Simulation summary

Within HSE06, an oxygen-on-nitrogen antisite in tantalum oxynitride (TaON) (C2/m) (4i position, fractional coordinates 0.05, 0, 0.86) (remark: further charges may be stable) is found to have a donor level (+/0) above E$_{v}$ of 3.36 eV and a donor level (+/0) below E$_{c}$ of 0.01 eV.